Simulation summary

Ni3 Pb1 in Pm-3m by HSE12 (remark: doubtful: the average over energy may be far from the value at the Fermi level itself, and can even change the other way) => density of electronic states g(E) within roughly 0.4 eV on either side of the Fermi level 0.438 states/eV per atom
Ir6 Rh1 Ti1 in Fm-3m, Co-for-Rh substitution, substituted fraction x = 1/4 by r²SCAN => density of electronic states g(E) within roughly 0.4 eV on either side of the Fermi level 0.810 states/eV per atom, spin polarization around the Fermi energy 0.09 %, maximum local spin moment 1.978 μ_B
Cu15 Ga1 Pt16 in R-3m by LDA => density of electronic states g(E) within roughly 0.4 eV on either side of the Fermi level 0.501 states/eV per atom
C5 Hf2 Nb2 Ti1 in R3m by LDA => density of electronic states g(E) within roughly 0.4 eV on either side of the Fermi level 0.293 states/eV per atom
As1 B6 N3 P2 in P3m1, neutral vacancy on the N sublattice (site 3 of 3), 48 atoms per supercell by v2-sregTM => density of electronic states g(E) within roughly 0.4 eV on either side of the Fermi level 0.078 states/eV per atom
Ga3 Mg3 Pd1 Pt2 in P31m, neutral vacancy on the Ga sublattice, 27 atoms per supercell by HSE => density of electronic states g(E) within roughly 0.4 eV on either side of the Fermi level 0.285 states/eV per atom
Ge2 Hf3 in P4/mbm, Co-for-Hf substitution (6-fold site), doped with 16.7% cobalt by HSE => density of electronic states g(E) within roughly 0.4 eV on either side of the Fermi level 0.332 states/eV per atom
Al1 Cu2 Ti1 in Fm-3m by r²SCAN+SOC => density of electronic states g(E) within roughly 0.4 eV on either side of the Fermi level 0.406 states/eV per atom
F2 Li1 Mn3 S4 in P-3m1, Ge-for-Mn substitution (next to 3 F and 3 S), substituted fraction x = 1/9 by r²SCAN+rVV10 => density of electronic states g(E) within roughly 0.4 eV on either side of the Fermi level 0.225 states/eV per atom, spin polarization around the Fermi energy 97.29 %, net spin magnetisation per cell 31 μ_B, maximum local spin moment 4.175 μ_B
Ba2SrPd4Bi3 in C222 by r²SCAN => density of electronic states g(E) within roughly 0.4 eV on either side of the Fermi level 0.464 states/eV per atom
Hf1 Si2 Ta2 W1 in Fmm2, Al-for-Si substitution, substituted fraction x = 1/12 by r²SCAN+SOC => density of electronic states g(E) within roughly 0.4 eV on either side of the Fermi level 0.526 states/eV per atom
Ge2 Ni4 Sc3 Si2 in Immm by GGA-PBEsol => density of electronic states g(E) within roughly 0.4 eV on either side of the Fermi level 0.520 states/eV per atom
Al6 Sr5 in P-6m2 by HSE => density of electronic states g(E) within roughly 0.4 eV on either side of the Fermi level 0.514 states/eV per atom
Sr3Mg4Au4 in Immm, Pt substituting for Au (9-fold site), 1 in 12 by GGA-PBEsol => density of electronic states g(E) within roughly 0.4 eV on either side of the Fermi level 0.476 states/eV per atom
SnPtS3Te in P3m1, N substituting for S (site 2 of 3), 1 in 12 by r²SCAN+rVV10 => density of electronic states g(E) within roughly 0.4 eV on either side of the Fermi level 0.318 states/eV per atom
Ag1 Cu1 Hf2 in P4mm, neutral B interstitial, 32 atoms per supercell by GGA-PBEsol => density of electronic states g(E) within roughly 0.4 eV on either side of the Fermi level 0.479 states/eV per atom
Ce1 Cr4 Mn3 O12 in Im-3 by GGA-PBEsol (remark: not the ground state) => density of electronic states g(E) within roughly 0.4 eV on either side of the Fermi level 0.589 states/eV per atom, spin polarization around the Fermi energy -64.27 %, maximum local spin moment 3.204 μ_B
Au12 Bi1 In3 in Amm2 by r²SCAN => density of electronic states g(E) within roughly 0.4 eV on either side of the Fermi level 0.272 states/eV per atom
Co2 Nb2 Rh1 in P4/mbm, neutral Nb on the Rh site, 30 atoms per supercell by HSE => density of electronic states g(E) within roughly 0.4 eV on either side of the Fermi level 0.447 states/eV per atom
Au1 In1 Pd2 Sc4 in R-3m, Co-for-Pd substitution, substituted fraction x = 1/8 by HSE => density of electronic states g(E) within roughly 0.4 eV on either side of the Fermi level 0.495 states/eV per atom, spin polarization around the Fermi energy 1.93 %, maximum local spin moment 1.974 μ_B
Ca2 Pt3 Ru1 Si4 in P-4m2, neutral Ru on the Pt site (5-fold site), 30 atoms per supercell by MS-B86bl => density of electronic states g(E) within roughly 0.4 eV on either side of the Fermi level 0.407 states/eV per atom
Ba3 Ge4 In2 in C2/m, As-for-Ge substitution (next to 3 In), substituted fraction x = 1/12 by HSE => density of electronic states g(E) within roughly 0.4 eV on either side of the Fermi level 0.198 states/eV per atom
Mg3Cu8Zn in Cm, neutral Cu vacancy (site 2 of 6), 36-atom cell by HSE => density of electronic states g(E) within roughly 0.4 eV on either side of the Fermi level 0.270 states/eV per atom
N6 Nb4 Ta1 V1 in R3 by r²SCAN+rVV10 => density of electronic states g(E) within roughly 0.4 eV on either side of the Fermi level 0.209 states/eV per atom
Bi3 Pt2 Te1 in P-3, Pb-for-Pt substitution (next to 6 Bi), substituted fraction x = 1/12 by vdW-DF3-opt1 => density of electronic states g(E) within roughly 0.4 eV on either side of the Fermi level 0.476 states/eV per atom
Hf5Pd in P2/m by GGA-PBEsol => density of electronic states g(E) within roughly 0.4 eV on either side of the Fermi level 1.167 states/eV per atom
Ag8 Ca2 Ge1 La2 Si7 in Cm, middle pair by GGA-PBEsol => density of electronic states g(E) within roughly 0.4 eV on either side of the Fermi level 0.277 states/eV per atom, energy change ΔE on forming the pair from isolated defects 0.002 eV
N7 Nb4 Ta3 in Amm2 by r²SCAN+SOC => density of electronic states g(E) within roughly 0.4 eV on either side of the Fermi level 0.071 states/eV per atom
Mg1 P1 Pt5 in P4/mmm, C-for-P substitution, substituted fraction x = 1/4 by HSE => density of electronic states g(E) within roughly 0.4 eV on either side of the Fermi level 0.354 states/eV per atom
YZrZn2 in Fm-3m, La substituting for Y, 1 in 8 by r²SCAN+SOC => density of electronic states g(E) within roughly 0.4 eV on either side of the Fermi level 0.851 states/eV per atom
Sb2 Ti1 V5 in P-4m2, Si-for-Sb substitution, substituted fraction x = 1/8 by r²SCAN => density of electronic states g(E) within roughly 0.4 eV on either side of the Fermi level 1.024 states/eV per atom
Nb1 Si8 Ti6 Zr1 in P2/m by rev-vdW-DF2 => density of electronic states g(E) within roughly 0.4 eV on either side of the Fermi level 0.603 states/eV per atom